At the PBE level, BP (space group P6₃/mmc) shows a net spin moment of 0.0 μB/atom.

At the r²SCAN+U level, NaTi₂O₄ (space group P2₁/m) (remark: the magnetic order is undecided) shows a net spin moment of 0.1 μB/atom.

According to rev-vdW-DF2, β-ZrNCl has a net spin moment of 0.0 μB/atom.

According to r2SCAN, Ti₂Ni₉Si (space group R3̄m) has a net spin moment of 0.0 μB/atom.

At the r²SCAN+rVV10 level, Li₂C₆Te (space group P3̄m1) shows a net spin moment of 0.0 μB/atom.

At the r²SCAN+rVV10 level, Cs₅Cd₃Tl₁₀ (space group Amm2) shows a net spin moment of 0.0 μB/atom.

According to r2SCAN, Rh5Si3 (space group Pbam) has a net spin moment of 0.0 μB/atom.

According to r2SCAN, ZrTiCu2 (space group Fm-3m) has a net spin moment of 0.5 μB/atom.

According to PBE, AgNiF₃ (space group Pnma) has a net spin moment of 0.0 μB/atom.

At the r²SCAN+rVV10 level, PbF₂ (space group P4/nmm) shows a net spin moment of 0.0 μB/atom.

According to HSE06, Rb₂NbHO₃ (space group I4mm) has a net spin moment of 0.0 μB/atom.

According to HSE06, LuGeSbO6 (space group P312) has a net spin moment of 0.0 μB/atom.

According to r²SCAN+U, NaUO₂Br₂ (space group Amm2) has a net spin moment of 0.0 μB/atom.

According to r2SCAN, ThMnSb2 (space group P4/nmm) (remark: the magnetic order is undecided) has a net spin moment of 0.9 μB/atom.

According to r²SCAN+U, MoO₂ (space group Pnma) has a net spin moment of 0.7 μB/atom.

According to r2SCAN, Ce2FeZn6 (space group Fm-3m) has a net spin moment of 0.0 μB/atom.

At the PBE level, LiCr(CN2)2 (space group C2/c) shows a net spin moment of 0.0 μB/atom.

At the HSE06+D3 level, CrF₂ (space group P2₁/c) shows a net spin moment of 0.0 μB/atom.

According to r²SCAN+rVV10, C3H4O2Se (space group P-1) has a net spin moment of 0.0 μB/atom.

According to r2SCAN, GdHfAl₆ (space group I4mm) has a net spin moment of 0.0 μB/atom.

According to r2SCAN, K₂NaSbF₆ (space group Fm3̄m) has a net spin moment of 0.0 μB/atom.

At the r²SCAN+rVV10 level, K₂NiBr₆ (space group P6₃mc) shows a net spin moment of 0.0 μB/atom.

According to r²SCAN+rVV10, cinnabar-type HgSe (space group P3221) has a net spin moment of 0.0 μB/atom.

According to r2SCAN, Ta₃Nb₄V (space group Im3̄m) has a net spin moment of 0.0 μB/atom.

According to r2SCAN, Tl5OsO6 (space group C2/m) has a net spin moment of 0.1 μB/atom.

At the r²SCANh level, AcO(N₃) (space group P4/nmm) shows a net spin moment of 0.0 μB/atom.

According to r²SCAN+rVV10, PtGeTe₂Br₂ (space group P3m1) has a net spin moment of 0.0 μB/atom.

According to r2SCAN, RbPdF₄ (space group C2/c) has a net spin moment of 0.0 μB/atom.

According to r2SCAN, RhAcN (space group P42/mmc) has a net spin moment of 0.0 μB/atom.

At the r²SCAN+U level, Cs2CrI4Br (space group P4/mmm) (remark: the magnetic order is undecided) shows a net spin moment of 0.0 μB/atom.

According to r²SCAN+rVV10, Ca(IO₃)₂ (space group P3̄) has a net spin moment of 0.0 μB/atom.

At the PBE level, TiNbRu₂ (space group Fm3̄m) shows a net spin moment of 0.0 μB/atom.